First-principles data

Formula  Symmetry  System  Theory  Remark  Result
reaction SeOF3(g) + e⁻ → SeF3(g) + O⁻(g)  -  -  ωB97M-V//ωB97X-D3(BJ)  not checked against measurements  thermochemical threshold at 0 K 1.11 eV
pristine Si(100) in the p(2×2) buckled-dimer reconstruction after an uptake of 0.8 HF nm⁻²  -  recoil ejection of F from the surface, primary knock-on atom F in the topmost position, 1 F–Si bond to the slab, directed along the normal toward vacuum, 1.18 nm² cell, 0 K  HSE06 on r2SCAN geometries  the same calculation in r2SCAN missed its lab check on differences between elements' cohesive energies  vertical dissociation energy for removing a neutral fluorine atom at fixed geometry 5.70 eV
Si-substituted anatase TiO2 (1 Si on Ti sites per 8 formula units)  -  0% biaxially strained (001) film, P-42m structure, axes as in the parent anatase cell, a ≤ b, single-domain fixed-strain response at 0 K  r2SCAN+rVV10 with PBEsol's Born charges and ε∞  this method missed its lab check  orientationally averaged static dielectric constant 36.6; zero-frequency dielectric constant for E ⊥ film plane 23.9; total (electronic + ionic) dielectric constant along a 43.0; total (electronic + ionic) dielectric constant along b 43.0; εc(0) 23.9
tantalum trialuminide (TaAl3)  I4/mmm  D022 structure, in tension along [110], other stresses relaxed  RPBE  the same calculation in r2SCAN missed its lab check  theoretical tensile strength, taken at the first true-stress peak 21.3 GPa
SiCl3N(CH3)2* → N(CH3)2* + SiCl3* on Si-terminated tetragonal WSi2(112)  -  -  optB88-vdW//rev-vdW-DF2  the same calculation in rev-vdW-DF2 missed its lab check; only an estimate, as no saddle converged  transition-state energy relative to the adsorbed reactant 1.25 eV; transition-state energy referenced to the vapour-phase reactant 0.20 eV
YMoC2  Pnma  r²SCAN geometry, b < a < c setting  r²SCAN  -  ballistic-limit conductance per cross-sectional area, current crossing the (001) plane 0.362 ×10¹⁵ S/m²; ballistic-limit conductance per cross-sectional area, current crossing the (100) plane 0.292 ×10¹⁵ S/m²; ballistic-limit conductance per cross-sectional area, current crossing the (010) plane 0.417 ×10¹⁵ S/m²; ballistic-limit conductance per cross-sectional area, current crossing the (110) plane 0.394 ×10¹⁵ S/m²; ballistic-limit conductance per cross-sectional area, current crossing the (101) plane 0.322 ×10¹⁵ S/m²; ballistic-limit conductance per cross-sectional area, current crossing the (011) plane 0.409 ×10¹⁵ S/m²
(100) facet of HfF4  -  reaction Hf(CH3COO)2* + F* + CH3COOH(g) → Hf(CH3COO)3* + HF(g) at a top Hf atom (originally bonded to 6 F), 1.52 nm² slab cell  rev-vdW-DF2//r2SCAN+rVV10  not checked against measurements  reaction energy ΔE for taking up the ligand -0.28 eV
neutral Sn atom interacting with a neutral Sb atom in vacuum  -  lowest-energy state found, with respect to the isolated atoms  scalar-relativistic r2SCAN  not checked against measurements  energy relative to the separated atoms at R = 0.8 Å 727.7 eV; energy relative to the separated atoms at R = 0.9 Å 465.2 eV; energy relative to the separated atoms at R = 1 Å 295.1 eV; energy relative to the separated atoms at R = 1.1 Å 187.6 eV; energy relative to the separated atoms at R = 1.2 Å 120.3 eV; energy relative to the separated atoms at R = 1.3 Å 77.97 eV
post-reaction complex for the gas-phase ligand metathesis MoO2Cl2 + Al(CH3)3 → MoO2(CH3)Cl + Al(CH3)2Cl  -  in the singlet electronic state  ωB97X-D3(BJ)  -  relative entropy at 298 K and 1 bar (vs. separated reactants) -175.9 J/(mol K); additional inter-reactant O–Al bond distance 1.89 Å; O–Al Mayer BO (additional inter-reactant bond) 0.56; Σq_Hirshfeld (atoms of reactant 1) -0.03 e
CH3OH(ads) → CH2OH(ads) + H(ads) on Mo(110) at a Br precoverage of 6.2 nm⁻²  -  slab cell with a surface area of 1.12 nm²  rev-vdW-DF2  not checked against measurements  reaction energy E_rxn, non-interacting separate adsorbates 0.00 eV
intermediate of the gas-phase ligand exchange ScCp3 + AlH3 → ScHCp2 + AlH2Cp  -  2S+1 = 1, both reactant-side and product-side bonds present  ωB97X-D3(BJ)  -  relative entropy at 298 K and 1 bar (vs. separated reactants) -144.3 J/(mol K); additional inter-reactant Sc–Al bond distance 3.32 Å; Sc–Al Mayer BO (additional inter-reactant bond) 0.24; Σq_Hirshfeld (atoms of reactant 1) 0.20 e
reaction Co(EtCp)2* → Co(cyclo[C(CHCH3)CHCHCHCH])(EtCp)* + H* on Al/Co-terminated CoAl(110)  -  -  rev-vdW-DF2  this method missed its lab check  transition-state energy relative to the adsorbed reactant 0.62 eV; transition-state energy referenced to the vapour-phase reactant -1.11 eV
InGaZnO4 in the amorphous phase  -  In atom (bonded to 6 O at 2.03 to 2.26 Å), undefected host, quenched structure no. 5  LAK on r2SCAN geometries  such values missed their lab check, which had only other elements; a learned potential made the glass  quadrupole coupling constant C_Q of ¹¹⁵In -205 MHz
a-SiO2 surface at a coverage of 4.1 OH/nm²  -  band of the bend of OH bonded to Si (mixed with the Si-O stretch of OH bonded to Si; motion of the slab's own bonds; the 3rd highest in wavenumber of 3 such; one mode per cell) at the reacting site after the step O-H* + SiH3(NiPr2) → O-SiH3* + HNiPr2, 1.5 nm² per periodic cell  rev-vdW-DF2  such values missed their lab check in r2SCAN+rVV10; one small patch, and a learned potential made the glass; the product may have lower forms; less sure, as it couples to atoms that were held  harm. freq. 862 cm-1
otherwise hydrogen-terminated Si(001) 2x1 surface  -  reaction GeCl4(g) → GeCl3* + Cl* (dissociative adsorption) at the two atoms of one dimer (bare Ge and bare Ge), in-plane supercell area 2.36 nm²  transition-state theory on RPBE//r2SCAN+rVV10  r2SCAN+rVV10 missed its lab check on barriers  lg(r/s⁻¹) per free surface site, gas → TS, 1 Torr, 400 °C -2.6; lg(r/s⁻¹) per free surface site, gas → TS, 1 Torr, 600 °C -1.6; lg(r/s⁻¹) per free surface site, gas → TS, 1 Torr, 800 °C -0.9; lg(r/s⁻¹) per free surface site, gas → TS, 1 Torr, 1000 °C -0.4
CH2-bridged OSG (SiCOH) with CH2 at 25% of the bridging sites (modeled as Si32C16O48H32)  -  reaction Si-C + HF → Si-F + H-C of one molecule with one Si-C bond, for one representative 1.86 Å Si–C bond, attacked Si coordinated by 2 O and 2 C, leaving C by 2 H and 2 Si, at 107°, 110° and 115° to the breaking bond  r2SCAN+rVV10  this method missed its lab check on reaction energies; the glass is a bond-switching model  ΔEr with respect to the isolated gas molecule and the empty glass host (exothermic if < 0) -0.61 eV